Simulation summary

r2SCAN+rVV10 predicts that a full inhibitor layer of butanethiol (bound by BuSH + NH2* → C4H9S* + NH3) on α-cristobalite SiO2(101) with 4.9 NH2 per nm² (1.63 nm² cell, 4.9 molecules per nm²) (remark: the slab has a lower form; this layer may not form) has a HOMO level of the slab relative to vacuum of -5.48 eV and a slab CBM position on the absolute (vacuum) energy scale of -0.50 eV.
r2SCAN+rVV10 predicts that the etch step (*Si)2(*SiF)SiF + H2O(g) → (*Si)2SiF(OH) + *SiHF (H2O breaking the Si-Si dimer bond) on Si(100)-2×1 with the dangling bond of every dimer atom saturated by one F (1.18 nm² supercell) (remark: its k-points omit Γ, so the gap may be too wide) has a highest occupied orbital energy of the initial slab on the absolute vacuum scale of -6.77 eV and a position of the slab's lowest empty level prior to reaction, with the vacuum level set to zero of -5.34 eV.
r2SCAN+rVV10 gives aminated monoclinic HfO2(001), with 3.8 bridging NH2 and 3.8 bridging OH per nm², after replacing 1.9 NH2 per nm² by Br (surface unit cell of 1.05 nm²) (remark: a rebuilt layer, which a real surface needn't reach; the starting surface has a lower form) a slab VBM vs. vacuum of -6.37 eV and a vacuum-aligned CBM energy of the slab of -2.17 eV.